Compound; Case; Functional; Remark; Result
CCHCO(ads) on Mo(110); -; optB88-vdW//rev-vdW-DF2; the same calculation in rev-vdW-DF2 missed its lab check; reaction energy to form it from the gases CH₄, H₂O and H₂ 2.43 eV
Ta(HCl)(NH₂)* on the N-terminated ε-TaN(101̄1) surface; -; r2SCAN+rVV10//rev-vdW-DF2; "the same calculation in rev-vdW-DF2 missed its lab check; some starts fell apart, so it may be short-lived"; energy of formation from Ta(s), HCl(g), NH₃(g) and H₂(g) -1.22 eV
O at an interstitial site in amorphous In-Ga-Zn oxide (In:Ga:Zn = 3:1:1 at. ratio); at a site where it rests at charge 0 as a peroxide ion, with O bonded to In at 2.19 Å, In at 2.24 Å, and O bonded to Zn at 2.05 Å, In at 2.21 Å, In at 2.22 Å, Fermi level at the conduction band minimum, against ½O2; HSE06 hybrid DFT; "a learned potential made the glass; not checked against measurements, and a related check on crystals missed; a single hole may be bound too weakly; one site in one model"; defect formation energy E^f[X^q] for q = -1 0.67 eV
CCH₂CH₂CHCHCH₂CH₂CH ring adsorbed on Ru(0001); -; RPBE//rev-vdW-DF2; the same calculation in rev-vdW-DF2 missed its lab check; formation energy ΔEf with respect to gaseous CH₄ and H₂ 9.32 eV